First-principles data

Ti<sub>3</sub>O (P-31c, #163), Cl-for-O substitution (site 1 of 2), 1-in-12 replacement; DFT-PBE; substitutional energy 5.1 eV
β-InSe (P63/mmc), Pb substituting for In, 1 in 16; DFT (LDA) (remark: doubtful: it includes the strain energy of another functional's geometry); substitutional energy 1.2 eV
beta-Si<sub>3</sub>N<sub>4</sub>, Sn-for-Si substitution, 1-in-12 replacement; PET-OMat-S (machine-learned potential); substitutional energy 4.3 eV
CaF2 (Fm-3m), Cl substituting for F, 1 in 32; DFT-PBEsol; substitutional energy 3.3 eV
ordered Cd<sub>0.5</sub>Mg<sub>0.5</sub>Te (P3m1, #156), Br-for-Te substitution (next to 1 Cd and 3 Mg), 1-in-18 replacement; MACE-MPA-0 (machine-learned potential); substitutional energy -0.2 eV
TaWSe<sub>2</sub>Te<sub>2</sub> (P3m1, #156), Bi-for-Se substitution (next to 3 Ta), biaxial ε<sub>∥</sub> = +2% on (0001), doping level 1/8; MACE-MPA-0 (machine-learned potential) (remark: doubtful: it includes the strain energy of another functional's geometry); substitutional energy 2.1 eV
ordered Hf<sub>0.5</sub>Zr<sub>0.5</sub>SiSe<sub>0.75</sub>S<sub>0.25</sub> (Cm, #8), Ga-for-Si substitution, 1-in-16 replacement; DFT-PBE (remark: doubtful); substitutional energy 0.7 eV
CuAu-I ordered InGaAs2 (P-4m2), Ge substituting for In, 1 in 8; PET-MAD-S 1.6 (machine-learned potential); substitutional energy 0.7 eV
Sr<sub>2</sub>AsF (P4/mmm, #123), Se-for-As substitution, ε<sub>biaxial</sub> = -3%, strain plane (001) in the ordered-cell basis, doping level 1/8; DFT-PBEsol; substitutional energy -0.7 eV
KSrVO<sub>4</sub> (Pnma, #62), Y-for-Sr substitution, 1-in-4 replacement; DFT-PBE; substitutional energy 0.3 eV
InGaAl3As5 (R3m), Si substituting for Al (site 3 of 3), 1 in 12; r²SCAN+SOC (remark: doubtful: it includes the strain energy of another functional's geometry); substitutional energy 2.2 eV
ordered Ge<sub>0.75</sub>Si<sub>0.25</sub>O<sub>2</sub> (P2/m, #10), In-for-Si substitution, 1-in-4 replacement; DFT-PBE; substitutional energy 5.2 eV